We ran r²SCAN on La3AuC [P21/m] and found that its energy of formation is -0.45 eV per atom. We ran r2SCAN+rVV10 on Rb2CaGeI6 [Fm-3m] and found that its nearest neighbours (Ge–I) is 2.94 Å, its nearest neighbours (Ca–I) is 3.05 Å and its nearest neighbours (Rb–I) is 4.24 Å. We ran r2SCAN+rVV10 shifted to the HSE06 gap on Cs2BiInBr6 [P21/c] and found that its refractive index at 589 nm (along a) is 2.57, its refractive index at 589 nm (along b) is 2.70 and its refractive index at 589 nm (perpendicular to the ab plane) is 2.88. We ran r²SCAN on CaAgAlF6 [P-31c] and found that its shear modulus is 28.8 GPa, its Young's modulus is 76.3 GPa, its Poisson ratio is 0.33, its density is 4.00 g/cm³, its hydrostatic bulk modulus is 65.6 GPa and its universal anisotropy index is 1.0.